First-principles data

Calculations on perovskite SrTiO3 with 2 Nb for Ti and 1 Sr vacancy in 8 formula units (lowest arrangement found, stress-free, space group P2, pseudocubic axes a ≤ b ≤ c, single domain at 0 K and fixed strain) with PBEsol (remark: the same calculation in r2SCAN+rVV10 missed its lab check; a very soft mode makes the permittivity uncertain along one axis; the cell is polar, so this may be a frozen ferroelectric's response; omits the quantum motion that keeps real SrTiO3 non-polar) yield a mean static permittivity of 330, a static permittivity along a of 440, a static permittivity along b of 475 and a static permittivity along c of 76.8. Calculations on rutile TiO2 with 1 Mg for Ti and 1 O vacancy in 8 formula units (lowest arrangement found, (101) film clamped to the lattice of IrO2, space group P1, the ideal rutile cell's axes, single domain at 0 K and fixed strain) with PBEsol (remark: the same calculation in r2SCAN+rVV10 missed its lab check; for one orientation of the dopants; the cell is polar, so this may be a frozen ferroelectric's response; undoped rutile TiO2 comes out much too soft) yield a mean static permittivity of 86.8, a static permittivity normal to the film of 96.4, a static permittivity along a of 75.2, a static permittivity along b of 68.9 and a static permittivity along c of 116. Calculations on Ti-doped t-ZrO2 (P42/nmc, 6.25% Ti on cation sites) (εxx = εyy = +2% referred to the polar phase's (111) plane, this phase's own lowest-energy orientation, one SQS realization, Zr30Ti2O64) with PBEsol (remark: the same calculation in r2SCAN+rVV10 missed its lab check; the tetragonal cell is distorted, and is tetragonal only on average) yield a mean static permittivity (at fixed strain) of 51.1, a static permittivity normal to the film (at fixed strain, with its fourfold axis at about 55° to the film's normal) of 34.5, a lowest principal static permittivity (at fixed strain) of 20.1, a middle principal static permittivity (at fixed strain) of 43.4 and a highest principal static permittivity (at fixed strain) of 90.0. With r2SCAN, we obtain for scandium and phosphorus co-doped tetragonal-phase HfO2 (P42/nmc), at 9.38% and 9.38% of cation sites, respectively (relaxed lattice parameters and positions (zero stress), one Hf26Sc3P3O64 SQS, no configurational averaging) (remark: the same calculation in r2SCAN+rVV10 missed its lab check; the tetragonal cell is distorted, and is tetragonal only on average; the cell is held, and may deform if free) a mean static permittivity (at fixed strain) of 32.8, a lowest principal static permittivity (at fixed strain) of 22.9, a middle principal static permittivity (at fixed strain) of 33.9 and a highest principal static permittivity (at fixed strain) of 41.7. Calculations on charge-compensated Gd/Si co-doped polar orthorhombic HfO2 (Pca2_1) with Gd on 6.25% and Si on 3.12% of cation sites and vacancies on 1.56% of O sites (relaxed lattice parameters and positions (zero stress), one Hf29Gd2SiO63 SQS, no configurational averaging) with PBEsol yield a mean static permittivity (at fixed strain) of 23.2, a static permittivity along the long axis a (at fixed strain) of 20.1, a static permittivity along b (at fixed strain) of 24.9 and a static permittivity along the polar axis c (at fixed strain) of 24.5. With PBEsol, we obtain for tetragonal (P42/nmc) ZrO2 with Ba on 3.12% of the cation sites and compensating vacancies on 1.56% of the O sites (clamped to the polar phase's (111) plane at +3% biaxial strain, in its own lowest orientation, one quasi-random Zr31BaO63 cell) (remark: the same calculation in r2SCAN+rVV10 missed its lab check; the tetragonal cell is distorted, and is tetragonal only on average; linear only in small fields) a mean static permittivity (at fixed strain) of 27.7, a static permittivity normal to the film (at fixed strain, with its fourfold axis at about 55° to the film's normal) of 26.7, a lowest principal static permittivity (at fixed strain) of 21.6, a middle principal static permittivity (at fixed strain) of 27.3 and a highest principal static permittivity (at fixed strain) of 34.3. With PBEsol, we obtain for rutile TiO2 with 1 Y for Ti and 1 Ta for Ti in 8 formula units (lowest arrangement found, stress-free, space group Cm, the ideal rutile cell's axes a ≤ b, single domain at 0 K and fixed strain) (remark: the same calculation in r2SCAN+rVV10 missed its lab check; a very soft mode makes the permittivity uncertain along one axis; the cell is polar, so this may be a frozen ferroelectric's response; undoped rutile TiO2 comes out much too soft) a mean static permittivity of 191, a static permittivity along a of 236, a static permittivity along b of 236 and a static permittivity along c of 102. Calculations on polar orthorhombic (Pca21) Hf0.5Zr0.5O2 with Ba on 3.12% of the cation sites and compensating vacancies on 1.56% of the O sites ((001) film at -1% biaxial strain, one quasi-random Zr16Hf15BaO63 cell) with LDA (remark: not checked against measurements) yield a mean static permittivity (at fixed strain) of 22.4, a static permittivity normal to the film (at fixed strain) of 24.0, a mean optical permittivity of 5.32, a static permittivity along the long axis a (at fixed strain) of 19.8, a static permittivity along b (at fixed strain) of 23.4 and a static permittivity along the polar axis c (at fixed strain) of 24.0. With PBEsol, we obtain for Ce-doped polar orthorhombic ZrO2 (Pca2₁) with Ce on 6.25% of cation sites ((001) film, εxx = εyy = +3%, single SQS cell (Zr30Ce2O64)) (remark: not checked against measurements) a mean static permittivity (at fixed strain) of 32.4, a static permittivity normal to the film (at fixed strain) of 33.2, a mean optical permittivity of 5.67, a static permittivity along the long axis a (at fixed strain) of 25.1, a static permittivity along b (at fixed strain) of 38.9 and a static permittivity along the polar axis c (at fixed strain) of 33.2. Calculations on polar orthorhombic (Pca21) ZrO2 with Be on 3.12% of the cation sites and compensating vacancies on 1.56% of the O sites ((001) film, εxx = εyy = +2%, single SQS cell (Zr31BeO63)) with PBEsol (remark: not checked against measurements) yield a mean static permittivity (at fixed strain) of 29.8, a static permittivity normal to the film (at fixed strain) of 32.1, a mean optical permittivity of 5.40, a static permittivity along the long axis a (at fixed strain) of 24.0, a static permittivity along b (at fixed strain) of 33.3 and a static permittivity along the polar axis c (at fixed strain) of 32.1. Calculations on t-phase HfO2 (P42/nmc) with 12.5% Gd (cation-site basis) and 3.12% compensating O vacancies (O-site basis) (relaxed lattice parameters and positions (zero stress), one Hf28Gd4O62 SQS, no configurational averaging) with r2SCAN (remark: the same calculation in r2SCAN+rVV10 missed its lab check; the tetragonal cell is distorted, and is tetragonal only on average; the cell is held, and may deform if free) yield a mean static permittivity (at fixed strain) of 30.5, a lowest principal static permittivity (at fixed strain) of 27.8, a middle principal static permittivity (at fixed strain) of 28.7 and a highest principal static permittivity (at fixed strain) of 35.0. Calculations on tetragonal (P42/nmc) Hf0.5Zr0.5O2 with La on 6.25% of the cation sites and P on 6.25% of the cation sites (stress-free, one quasi-random Hf14Zr14La2P2O64 cell) with HSE06 (remark: the same calculation in r2SCAN+rVV10 missed its lab check; the tetragonal cell is distorted, and is tetragonal only on average; the cell is held, and may deform if free) yield a mean static permittivity (at fixed strain) of 49.8, a lowest principal static permittivity (at fixed strain) of 25.6, a middle principal static permittivity (at fixed strain) of 43.7 and a highest principal static permittivity (at fixed strain) of 80.0. With PBEsol, we obtain for lanthanum and tantalum co-doped tetragonal-phase Hf0.5Zr0.5O2 (P42/nmc), at 12.5% and 12.5% of cation sites, respectively (relaxed lattice parameters and positions (zero stress), one Hf12Zr12La4Ta4O64 SQS, no configurational averaging) (remark: the same calculation in r2SCAN+rVV10 missed its lab check; the tetragonal cell is distorted, and is tetragonal only on average) a mean static permittivity (at fixed strain) of 34.6, a lowest principal static permittivity (at fixed strain) of 30.6, a middle principal static permittivity (at fixed strain) of 35.0 and a highest principal static permittivity (at fixed strain) of 38.4. Calculations on O-deficient, Sr-doped monoclinic Hf0.5Zr0.5O2 (P21/c), 6.25% of cation sites holding Sr and 3.12% of O sites empty for charge neutrality (εxx = εyy = 0% referred to the polar phase's (001) plane, this phase's own lowest-energy orientation, one SQS realization, Hf15Zr15Sr2O62) with r2SCAN+rVV10 (remark: not checked against measurements) yield a mean static permittivity (at fixed strain) of 18.6, a static permittivity normal to the film (at fixed strain, with its long axis along the film's normal and its twofold axis in the film's plane) of 16.0, a mean optical permittivity of 4.65, a lowest principal static permittivity (at fixed strain) of 15.5, a middle principal static permittivity (at fixed strain) of 20.0 and a highest principal static permittivity (at fixed strain) of 20.1. Calculations on tetragonal (P42/nmc) ZrO2 with Y on 3.12% of the cation sites, Ga on 3.12% of the cation sites and compensating vacancies on 1.56% of the O sites (stress-free, one quasi-random Zr30YGaO63 cell) with HSE06 (remark: the same calculation in r2SCAN+rVV10 missed its lab check) yield a mean static permittivity (at fixed strain) of 43.9, a lowest principal static permittivity (at fixed strain) of 19.8, a middle principal static permittivity (at fixed strain) of 53.5 and a highest principal static permittivity (at fixed strain) of 58.3. With HSE06, we obtain for m-phase ZrO2 (P21/c) containing yttrium at 12.5% and tantalum at 12.5% of all cations (relaxed lattice parameters and positions (zero stress), one Zr24Y4Ta4O64 SQS, no configurational averaging) a mean static permittivity (at fixed strain) of 19.9, a lowest principal static permittivity (at fixed strain) of 16.5, a middle principal static permittivity (at fixed strain) of 20.5 and a highest principal static permittivity (at fixed strain) of 22.6. With LDA, we obtain for CaTiO3 (perovskite, 8 f.u. cell, 1 Hf in place of Ti) (stress-free, space group P1, pseudocubic axes a ≤ b ≤ c, single domain at 0 K and fixed strain) (remark: the same calculation in r2SCAN+rVV10 missed its lab check; functionals disagree on how polar it is; the cell is polar, so this may be a frozen ferroelectric's response; r2SCAN+rVV10 overestimates undoped CaTiO3's permittivity) a mean static permittivity of 210, a static permittivity along a of 192, a static permittivity along b of 265 and a static permittivity along c of 172. With r2SCAN+rVV10, we obtain for t-phase ZrO2 (P42/nmc) with 12.5% La (cation-site basis) and 3.12% compensating O vacancies (O-site basis) (εxx = εyy = -2% referred to the polar phase's (001) plane, this phase's own lowest-energy orientation, one SQS realization, Zr28La4O62) (remark: this method missed its lab check; the tetragonal cell is distorted, and is tetragonal only on average) a mean static permittivity (at fixed strain) of 36.1, a static permittivity normal to the film (at fixed strain, with its fourfold axis along the film's normal) of 23.3, a lowest principal static permittivity (at fixed strain) of 22.9, a middle principal static permittivity (at fixed strain) of 35.4 and a highest principal static permittivity (at fixed strain) of 50.1. Calculations on a perovskite (SrTiO3)_8 cell with Gd occupying 2 of the Sr positions and 1 more left vacant (lowest arrangement found, stress-free, space group Pmm2, pseudocubic axes a ≤ b ≤ c, single domain at 0 K and fixed strain) with LDA (remark: the same calculation in r2SCAN+rVV10 missed its lab check; the cell is polar, so this may be a frozen ferroelectric's response; omits the quantum motion that keeps real SrTiO3 non-polar) yield a mean static permittivity of 63.9, a static permittivity along a of 79.9, a static permittivity along b of 84.0 and a static permittivity along c of 27.8. With r2SCAN+rVV10, we obtain for polar orthorhombic (Pca21) Hf0.5Zr0.5O2 with Se on 3.12% of the anion sites (relaxed lattice parameters and positions (zero stress), one Hf16Zr16O62Se2 SQS, no configurational averaging) a mean static permittivity (at fixed strain) of 25.2, a static permittivity along the long axis a (at fixed strain) of 21.9, a static permittivity along b (at fixed strain) of 25.7 and a static permittivity along the polar axis c (at fixed strain) of 28.0. Calculations on polar orthorhombic (Pca21) ZrO2 with Al on 3.12% of the cation sites, Y on 3.12% of the cation sites and compensating vacancies on 1.56% of the O sites (stress-free, one quasi-random Zr30AlYO63 cell) with r2SCAN+rVV10 yield a mean static permittivity (at fixed strain) of 25.3, a static permittivity along the long axis a (at fixed strain) of 20.5, a static permittivity along b (at fixed strain) of 26.7 and a static permittivity along the polar axis c (at fixed strain) of 28.6. Calculations on O-deficient, Y-doped monoclinic ZrO2 (P21/c), 6.25% of cation sites holding Y and 1.56% of O sites empty for charge neutrality (εxx = εyy = 0% referred to the polar phase's (001) plane, this phase's own lowest-energy orientation, one SQS realization, Zr30Y2O63) with r2SCAN (remark: not checked against measurements) yield a mean static permittivity (at fixed strain) of 19.7, a static permittivity normal to the film (at fixed strain, with its long axis along the film's normal and its twofold axis in the film's plane) of 16.9, a mean optical permittivity of 4.78, a lowest principal static permittivity (at fixed strain) of 16.6, a middle principal static permittivity (at fixed strain) of 21.0 and a highest principal static permittivity (at fixed strain) of 21.6. Calculations on tetragonal (P42/nmc) HfO2 with Al on 12.5% of the cation sites and compensating vacancies on 3.12% of the O sites, with the dopants filling adjacent cation planes in turn, normal to the polar phase's a axis (variable-cell relaxation to zero stress, Hf28Al4O62 supercell) with PBEsol (remark: the same calculation in r2SCAN+rVV10 missed its lab check; the tetragonal cell is distorted, and is tetragonal only on average; the cell is held, and may deform if free) yield a mean static permittivity (at fixed strain) of 30.7, a lowest principal static permittivity (at fixed strain) of 21.0, a middle principal static permittivity (at fixed strain) of 32.1 and a highest principal static permittivity (at fixed strain) of 39.1. With LDA, we obtain for gadolinium and titanium co-doped monoclinic ZrO2 (P21/c) on 6.25% and 3.12% of cation sites respectively, with 1.56% of O sites vacant for charge compensation (relaxed lattice parameters and positions (zero stress), one Zr29Gd2TiO63 SQS, no configurational averaging) a mean static permittivity (at fixed strain) of 19.6, a lowest principal static permittivity (at fixed strain) of 16.6, a middle principal static permittivity (at fixed strain) of 20.1 and a highest principal static permittivity (at fixed strain) of 22.0. Calculations on tetragonal (P42/nmc) ZrO2 with Se on 1.56% of the anion sites (variable-cell relaxation to zero stress, Zr32O63Se supercell) with PBEsol (remark: the same calculation in r2SCAN+rVV10 missed its lab check; the tetragonal cell is distorted, and is tetragonal only on average; the cell is held, and may deform if free; linear only in small fields; functionals disagree widely) yield a mean static permittivity (at fixed strain) of 61.9, a lowest principal static permittivity (at fixed strain) of 20.7, a middle principal static permittivity (at fixed strain) of 65.3 and a highest principal static permittivity (at fixed strain) of 99.6. With LDA, we obtain for CaTiO3 (perovskite, 8 f.u. cell, 3 Hf in place of Ti) (single-domain crystal at 0 K modeled by one zero-stress SQS, strain held fixed, space group P1, pseudocubic lattice constants a ≤ b ≤ c) (remark: the same calculation in r2SCAN+rVV10 missed its lab check; the cell is polar, so this may be a frozen ferroelectric's response; r2SCAN+rVV10 overestimates undoped CaTiO3's permittivity) a mean static permittivity of 75.9, a static permittivity along a of 84.2, a static permittivity along b of 95.5 and a static permittivity along c of 48.1. Calculations on polar orthorhombic (Pca21) ZrO2 with In on 6.25% of the cation sites and Nb on 6.25% of the cation sites (stress-free, one quasi-random Zr28In2Nb2O64 cell) with LDA yield a mean static permittivity (at fixed strain) of 25.0, a static permittivity along the long axis a (at fixed strain) of 21.7, a static permittivity along b (at fixed strain) of 27.3 and a static permittivity along the polar axis c (at fixed strain) of 26.1. With PBEsol, we obtain for TiO2 (anatase, 8 f.u.) with Ti partially replaced by 2 Al and 2 Sb (most stable configuration found, cell and ions fully relaxed, C2/m symmetry, ideal anatase axes (a ≤ b), single-domain response at fixed strain, T = 0 K) (remark: the same calculation in r2SCAN+rVV10 missed its lab check) a mean static permittivity of 23.9, a static permittivity along a of 24.6, a static permittivity along b of 33.4 and a static permittivity along c of 13.7. Calculations on Hf0.5Zr0.5O2 in the monoclinic P21/c phase (εxx = εyy = -1% referred to the polar phase's (011) plane, this phase's own lowest-energy orientation, one SQS realization, Hf16Zr16O64) with PBEsol (remark: not checked against measurements) yield a mean static permittivity (at fixed strain) of 22.9, a static permittivity normal to the film (at fixed strain, with its long axis at about 45° to the film's normal, its twofold axis in the film's plane and the normal within its acute angle) of 19.8, a mean optical permittivity of 5.13, a lowest principal static permittivity (at fixed strain) of 17.1, a middle principal static permittivity (at fixed strain) of 23.7 and a highest principal static permittivity (at fixed strain) of 27.8. With LDA, we obtain for HfO2:Te (12.5 cat%) in the monoclinic P21/c phase (relaxed lattice parameters and positions (zero stress), one Hf28Te4O64 SQS, no configurational averaging) a mean static permittivity (at fixed strain) of 21.1, a lowest principal static permittivity (at fixed strain) of 18.2, a middle principal static permittivity (at fixed strain) of 21.6 and a highest principal static permittivity (at fixed strain) of 23.6. With LDA, we obtain for perovskite-type SrHfO3 incorporating 1 Ga on the Hf sublattice and 1 H in the interstices per 8 formula units (minimum-energy configuration among those sampled, fully optimized, P1 symmetry, a ≤ b ≤ c in pseudocubic notation, monodomain, clamped-cell response at 0 K) (remark: the same calculation in r2SCAN+rVV10 missed its lab check) a mean static permittivity of 26.9, a static permittivity along a of 25.1, a static permittivity along b of 26.0 and a static permittivity along c of 29.6. With r2SCAN, we obtain for tetragonal (P42/nmc) HfO2 with Ta on 3.12% of the cation sites and N on 1.56% of the anion sites (stress-free, one quasi-random Hf31TaO63N cell) (remark: the same calculation in r2SCAN+rVV10 missed its lab check; the tetragonal cell is distorted, and is tetragonal only on average; the cell is held, and may deform if free; functionals disagree widely) a mean static permittivity (at fixed strain) of 28.7, a lowest principal static permittivity (at fixed strain) of 17.4, a middle principal static permittivity (at fixed strain) of 25.8 and a highest principal static permittivity (at fixed strain) of 42.8.